72.6SnO2–22.3Ga2O3–5.1In2O3 glass (mol%) / r²SCAN with HSE06's shift (remark: a learned potential made the glass) / refractive index at 633 nm 2.024
79Ta2O5–21La2O3 glass (mol%) / r²SCAN+rVV10 (remark: a learned potential made the glass) / density 7.441 g/cm³ / Young's modulus 86.7 GPa / mean coordination of the cations 6.07 / mean bond length 2.108 Å / formation energy -3.20 eV/atom
Si0.6Al0.4O1.137N0.442 glass / r2SCAN meta-GGA (remark: a learned potential made the glass) / static dielectric constant 6.85
28.2In2O3–38.5HfO2–33.3ZnO glass (mol%) / r²SCAN with HSE06's shift (remark: a learned potential made the glass) / refractive index at 633 nm 2.084
amorphous Si46N39C15 at 2.972 g/cm³ / r²SCAN+rVV10 (remark: a learned potential made the glass) / Young's modulus 279 GPa / mean bond length 1.823 Å / formation energy -0.666 eV/atom / pressure -6.1 GPa
10.5Ga2O3–19.9HfO2–5.5TiO2–64.1TeO2 glass (mol%) / r2SCAN meta-GGA (remark: a learned potential made the glass) / static dielectric constant 15.9
Si0.7Al0.23Ba0.07O0.479N0.89 glass / r²SCAN+rVV10 (remark: a learned potential made the glass) / density 3.193 g/cm³ / Young's modulus 162 GPa / mean coordination of the cations 4.32 / mean bond length 1.910 Å / formation energy -1.77 eV/atom
Al0.37Hf0.36Si0.27O1.556N0.173 glass / r2SCAN meta-GGA (remark: a learned potential made the glass) / static dielectric constant 11.5
33.3Y2O3–38.7SiO2–28ZrO2 glass (mol%) / r2SCAN meta-GGA (remark: a learned potential made the glass) / static dielectric constant 14.8
amorphous Sn44Si29Zn27 oxide / r²SCAN with HSE06's shift (remark: a learned potential made the glass) / refractive index at 633 nm 1.864
85.7SiO2–14.3K2O glass (mol%) / r²SCAN+rVV10 (remark: a learned potential made the glass) / density 2.192 g/cm³ / Young's modulus 39.7 GPa / mean coordination of the cations 4.56 / mean bond length 2.040 Å / formation energy -2.86 eV/atom
Si40Se52Te8 glass / r²SCAN with HSE06's shift (remark: a learned potential made the glass; this method failed a lab check: Tauc gap, between like materials) / calculated Tauc gap 2.24 eV
Ge45S33Te22 glass / r²SCAN with HSE06's shift (remark: a learned potential made the glass) / refractive index at 1550 nm 3.554
Sb13Se48Te39 glass / r²SCAN+rVV10 (remark: a learned potential made the glass) / density 5.269 g/cm³ / Young's modulus 18.5 GPa / mean bond length 2.655 Å / formation energy 0.0184 eV/atom
As41Se46S13 glass / r²SCAN+rVV10 (remark: a learned potential made the glass) / density 4.166 g/cm³ / Young's modulus 14.8 GPa / mean coordination 2.42 / mean bond length 2.398 Å / formation energy -0.0447 eV/atom
amorphous Al57Ti37Ta6 oxide / r²SCAN with HSE06's shift (remark: a learned potential made the glass) / calculated Tauc gap 4.21 eV / refractive index at 633 nm 2.016
35.3La2O3–49.6TiO2–15Al2O3 glass (mol%) / r²SCAN with HSE06's shift (remark: a learned potential made the glass) / calculated Tauc gap 4.70 eV / refractive index at 633 nm 2.066
Cu51N39Ti10 glass / r2SCAN meta-GGA (remark: a learned potential made the glass) / density 5.626 g/cm³ / mean coordination 7.78 / mean bond length 2.416 Å / formation energy 0.0360 eV/atom
Sb45As21Te26Se8 glass / r²SCAN with HSE06's shift (remark: a learned potential made the glass; this method failed a lab check: Tauc gap, between like materials) / calculated Tauc gap 0.394 eV
Sb17As6Te40Se37 glass / r²SCAN with HSE06's shift (remark: a learned potential made the glass; this method failed a lab check: Tauc gap, between like materials) / calculated Tauc gap 0.773 eV
86.4ZnO–8In2O3–5.7Al2O3 glass (mol%) / r²SCAN+rVV10 (remark: a learned potential made the glass) / density 5.586 g/cm³ / Young's modulus 99.6 GPa / mean coordination of the cations 4.35 / mean bond length 1.993 Å / formation energy -1.77 eV/atom
Hf0.68Ba0.32O1.557N0.082 glass / r2SCAN meta-GGA (remark: a learned potential made the glass) / static dielectric constant 16.0
amorphous Y49Zr30Hf21 oxide / r²SCAN with HSE06's shift (remark: a learned potential made the glass) / calculated Tauc gap 5.30 eV / refractive index at 633 nm 2.067
amorphous Ba38W5Te57 oxide / r²SCAN with HSE06's shift (remark: a learned potential made the glass) / calculated Tauc gap 3.84 eV / refractive index at 633 nm 1.914
C45B34Si21 glass (density 2.609 g/cm³) / r2SCAN meta-GGA (remark: a learned potential made the glass) / static dielectric constant 11.5
44.4Bi2O3–16.9Nb2O5–38.7TeO2 glass (mol%) / r²SCAN with HSE06's shift (remark: a learned potential made the glass) / calculated Tauc gap 3.51 eV / refractive index at 633 nm 2.342
amorphous Al40Mg38Hf22 oxide / r2SCAN meta-GGA (remark: a learned potential made the glass) / static dielectric constant 11.6
amorphous Zr47Si29Y24 oxide / r²SCAN with HSE06's shift (remark: a learned potential made the glass) / calculated Tauc gap 5.52 eV / refractive index at 633 nm 1.937
amorphous Si62Ca38 oxynitride with 18% N / r²SCAN+rVV10 (remark: a learned potential made the glass) / density 2.812 g/cm³ / Young's modulus 91.3 GPa / mean coordination of the cations 4.83 / mean bond length 2.027 Å / formation energy -2.80 eV/atom
Si15Te85 glass / r²SCAN with HSE06's shift (remark: a learned potential made the glass) / refractive index at 1550 nm 4.200
Ge38Te46S16 glass / r²SCAN+rVV10 (remark: a learned potential made the glass) / density 4.878 g/cm³ / Young's modulus 22.6 GPa / mean coordination 2.78 / mean bond length 2.560 Å / formation energy -0.0174 eV/atom
74.2SiO2–25.8Al2O3 glass (mol%) / a learned potential / density 2.417 g/cm³ / number density 72.20 atoms/nm³ / mean coordination of the cations 4.10